First-principles data

ωB97M-V//ωB97X-D3(BJ) run on the gas-phase dissociation As(CF3)⁻ → As⁻ + CF3 (remark: not checked against measurements) finished: E_diss at 0 K = 3.38 eV
ωB97M-V//ωB97X-D3(BJ) run on gas-phase dissociation SnH(NMe2)⁺ → Sn(NMe2) + H⁺ (remark: not checked against measurements) finished: E_diss at 0 K = 8.45 eV
ωB97M-V//ωB97X-D3(BJ) run on gas-phase dissociation SiEtCl⁺ → SiEt⁺ + Cl (remark: not checked against measurements) finished: E_diss at 0 K = 2.84 eV
ωB97M-V//ωB97X-D3(BJ) run on gas-phase dissociation ScCl2(OEt)⁺ → ScCl(OEt)⁺ + Cl (remark: not checked against measurements) finished: E_diss at 0 K = 1.68 eV
ωB97M-V//ωB97X-D3(BJ) run on gas-phase elimination of an atomic chlorine anion from GeHCl⁻ to leave GeH (remark: not checked against measurements) finished: E_diss at 0 K = 1.69 eV
ωB97M-V//ωB97X-D3(BJ) run on the gas-phase dissociation GeMe(OH)3⁺ → Ge(OH)3 + CH3⁺ (remark: not checked against measurements) finished: E_diss at 0 K = 3.03 eV
ωB97M-V//ωB97X-D3(BJ) run on gas-phase dissociation ZrCl2(OiPr)⁺ → ZrCl(OiPr) + Cl⁺ (remark: not checked against measurements; a ground state's spin is unsure) finished: E_diss at 0 K = 11.41 eV
ωB97M-V//ωB97X-D3(BJ) run on gas-phase dissociation Ga(tBu)3⁻ → Ga(tBu)2⁻ + tBu (remark: not checked against measurements) finished: E_diss at 0 K = 1.65 eV
ωB97M-V//ωB97X-D3(BJ) run on gas-phase dissociation GaH3⁺ (in loosely held pieces) → GaH2 + H⁺ (remark: not checked against measurements) finished: E_diss at 0 K = 6.61 eV
ωB97M-V//ωB97X-D3(BJ) run on gas-phase dissociation Ir(Me-amd)(C2H4)⁺ → Ir(C2H4) + Me-amd⁺ (rearranged), Me-amd: N,N'-dimethylacetamidinato (remark: not checked against measurements) finished: E_diss at 0 K = 5.56 eV
ωB97M-V//ωB97X-D3(BJ) run on gas-phase dissociation MoOCl(OEt)⁻ → MoOCl⁻ + OEt (remark: not checked against measurements; a ground state's spin is unsure; a structure keeps a stray imaginary mode) finished: E_diss at 0 K = 4.13 eV
ωB97M-V//ωB97X-D3(BJ) run on gas-phase elimination of an atomic fluorine anion from ClF5⁻ to leave ClF4 (remark: not checked against measurements) finished: E_diss at 0 K = 2.45 eV
ωB97M-V//ωB97X-D3(BJ) run on gas-phase dissociation SiHMe(OEt)2⁺ → SiMe(OEt)2⁺ + H (remark: not checked against measurements) finished: E_diss at 0 K = 0.32 eV
ωB97M-V//ωB97X-D3(BJ) run on gas-phase Cl-loss channel [FeCl(CO)4]⁺ → [Fe(CO)4]⁺ + Cl (remark: not checked against measurements; far from the other functionals; a ground state's spin is unsure) finished: E_diss at 0 K = 2.28 eV
ωB97M-V//ωB97X-D3(BJ) run on splitting of InCl3(NH3)⁺ in vacuum into neutral InCl3 and the NH3 cation (remark: not checked against measurements) finished: E_diss at 0 K = 1.19 eV
ωB97M-V//ωB97X-D3(BJ) run on dissociation of TaOF3⁻ into TaF3⁻ and O in the gas phase (remark: not checked against measurements) finished: E_diss at 0 K = 8.04 eV